Computed values

Formula & Space group & System & Theory & Remark & Result \\
\hline
FeCoSn$_4$ & I422, #97 & - & BEEF-vdW & doubtful & volume 19.4 Å3/atom \\
Ba$_3$PdO$_4$ & I4/mmm, #139 & - & DFT-PBEsol & - & G$_{Hill}$ 32.97 GPa; isotropic Young's modulus in the Voigt–Reuss–Hill (VRH) scheme 88.17 GPa; elastic stiffness constant C$_{11}$ 206.5 GPa; elastic stiffness constant C$_{12}$ 117.8 GPa; elastic stiffness constant C$_{13}$ 31.16 GPa \\
Sc$_2$O$_2$S & P$\bar{3}$m1, #164 & - & DFT-PBEsol & - & elastic-constant Debye temperature T$_D$ 633.9 K \\
Y2HfP3 & P-3m1 & - & AM05 & - & average DOS within approximately ±0.2 eV of the Fermi level 0.256 states/eV per atom \\
Cd4ZnSeTe4 & R3m & - & DFT-PBEsol & doubtful: two programs disagree under PBEsol & κ$_L$ along the c axis at 300 K 4.173 W/(m·K) \\
Ag$_5$Sn & R32, #155 & - & DFT-HSE06 & - & bulk modulus B 82 GPa \\
LiCa$_2$AgBr$_6$ & R3, #146 & uniaxial [1$\bar{1}$00] strain of +4.5%, laterally clamped & mBEEF & - & calculated E$_g$ 4.04 eV \\
RuPtAgAl & F$\bar{4}$3m, #216 & - & WC & - & average DOS within approximately ±0.2 eV of the Fermi level 0.958 states/eV per atom; average Fermi velocity 3.223 10⁵ m/s \\